First-principles data

With r2SCAN+rVV10, we obtain for Pm-3m LaAlO3(110), distorted by relaxation, on Fm-3m Cu(111) (remark: an idealized interface; this method failed its lab check) an inverse interfacial capacitance density at fixed ionic positions of 0.0 m²/F and a clamped-ion EOT penalty of 0.0 Å.
Calculations on I4_1/amd ZrSiO4(100)/R-3m Ba2NF(0001) with r2SCAN+rVV10 with HSE06 band edges yield a valence band offset (film relative to the substrate) of -4.82 eV and a conduction band offset (film relative to the substrate) of -0.17 eV.
Calculations on Fm-3m Ar(100)/Cmcm AgCuS(010) with r2SCAN+rVV10 with HSE06 band edges yield a valence band offset (film relative to the substrate) of -5.34 eV and a conduction band offset (film relative to the substrate) of 3.94 eV.
With r2SCAN+rVV10, we obtain for I4/m Zr5Te4(110) grown on F-43m GaAs(110) a shortest distance across the interface of 2.75 Å and an interface dipole of -0.90 eV.